Computed values

Al2CaTe4 in P4/nbm, (001) biaxial strain, ε = +1% by GGA-PBEsol (remark: without LO-TO splitting) => top optical phonon 362 cm-1
SnIn2S in I-42d, (001) biaxial strain, ε = -1.5% by PET-OMat-S (machine-learned potential) => energy relative to the unstrained cell 2.068 meV/atom, mean in-plane stress, positive in tension -0.694 GPa